DFT results

the gas-phase dissociative ionization e⁻ + HfCpF3 → HfF3⁺ + Cp + 2 e⁻ was studied in PBE0-D3(BJ)//ωB97X-D3(BJ) (remark: not checked against measurements), where its thermochemical reaction threshold ΔE(0 K) equals 12.31 eV.

An O atom (bonded to 1 In, 1 Ga and 1 Zn; 2.88 Å from the defect) at an O vacancy (charge 0; the missing O was bonded to 2 Ga and 1 Zn; nearest metals Zn at 1.5 Å, Ga at 1.5 Å, Ga at 2.6 Å, In at 3.3 Å and In at 3.8 Å) in amorphous InGaZnO4 with a low mass density of 5.24 g cm⁻³ was studied in HSE06 on r²SCAN geometries (remark: such values missed their lab check; a learned potential made the glass; includes a lasting rearrangement of the glass), where its C_Q(¹⁷O) equals 5.81 MHz.

Within r²SCAN+rVV10, a β-Ga2O3 film (C2/m phase, (-201) orientation, free-standing, 6 cation layers) (indexed on a 12.2 × 3.0 × 5.8 Å cell, in-plane lattice relaxed, with areas as cut, bare) (remark: not checked against measurements; the k-mesh can miss a band edge) is found to have an E_ea relative to the bulk conduction-band edge (mean of both sides) of 5.35 eV.

Within r²SCAN+rVV10, the reaction N-H* + MoCl5 → N-MoCl4* + HCl at a full inhibitor layer of benzoic acid (bound by PhCOOH + NH2* → C7H5O2* + NH3; 4.3 per nm²) on amorphous Si3N4 surface with 4.3 NH2 nm⁻² and 4.3 NH nm⁻² (1.16 nm² cell) (remark: an unconfirmed saddle; one patch of a glass that a learned potential made; the slab has a lower form) is found to have a Mo–N distance between the reacting atoms in the transition state of 1.93 Å, a shorter active N-H distance in the transition state of 1.04 Å, a longer reacting N–H bond distance at the saddle point of 3.12 Å, a Mo–Cl distance between the reacting atoms in the transition state of 2.54 Å and a H–Cl distance between the reacting atoms in the transition state of 2.72 Å.